DFT results

rev-vdW-DF2 predicts that the band of the symmetric C-H stretch of CH3 bonded to Si (3 modes per cell) at the reacting site before the step O-SiMe3* + SiH2Cl2 → O-SiH2Cl* + SiMe3Cl (earlier: SiMe3(NMe2) binds at O-H and loses NMe2 as HNMe2) on α-cristobalite SiO2(101) with 4.9 single silanols per nm² (1.6 nm² cell) (remark: not checked against measurements) has an IIR per cell (E ⊥ surface) of 2.5 km/mol.